Simulation summary

hexagonal La$_2$O$_3$ (P$\bar{3}$m1), Hf substituting for La adjacent to Y substituting for La, charge 0, spin 1/2, about C1 symmetry, nucleus: La with 7 O at 2.37 to 3.14 Å, with the most spin; hybrid DFT (HSE06) (remark: the isotropic part lacks core polarization); eigenvalue of the ¹³⁹La hyperfine interaction tensor with the smallest absolute value 48.0 MHz; intermediate-magnitude principal value of the ¹³⁹La hyperfine tensor 48.7 MHz; largest-magnitude principal value of the ¹³⁹La hyperfine tensor 71.6 MHz